DFT results

Task: estimate the TASK on r2SCAN+rVV10 geometries result for As-substituted 2H-WSe<sub>2</sub> (P63/mmc, 2.08% of Se replaced, N_As = 6.7×10²⁰ cm⁻³) (bulk layered crystal, periodic array of neutral dopants, at the undoped r2SCAN+rVV10 lattice, no spin-orbit coupling) (remark: the same calculation in HSE06 missed its lab check).
Answer: calculated dopant-induced band-gap change ΔE<sub>g</sub> between host-derived band edges -0.062 eV

Task: estimate the r²SCAN result for 4H-SiC (P63mc) doped with 7.6×10²⁰ cm⁻³ Ge (1.56% of the Si sublattice) (periodic array of neutral dopants, site beside 4 C (hexagonal), at the undoped r2SCAN lattice, site symmetry 3m, no spin-orbit coupling) (remark: the same calculation in HSE06 missed its lab check; another form is close in energy, and other methods may prefer it).
Answer: calculated dopant-induced band-gap change ΔE<sub>g</sub> between host-derived band edges 0.006 eV